Computed values

r2SCAN+rVV10//rev-vdW-DF2 gives CHCHCCHCH dissociation into CHCHC and C2H2 on the Si-terminated (011) surface of PtSi (lattice axes b < a < c) (remark: the same calculation in rev-vdW-DF2 missed its lab check) an activation energy (Ea) relative to the adsorbed reactant state of 2.85 eV.

optB88-vdW//rev-vdW-DF2 predicts that hydrogen loss from adsorbed NH3 (NH3* → NH2* + H*) on the Ir(111) slab carrying 1.2 preadsorbed C5H4Me groups per nm² (in-plane cell area 1.61 nm²) (remark: the same calculation in rev-vdW-DF2 missed its lab check on clean surfaces' barriers) has an activation energy (Ea) relative to the adsorbed reactant state of 1.24 eV and a reverse activation barrier from the separately adsorbed products of 0.90 eV.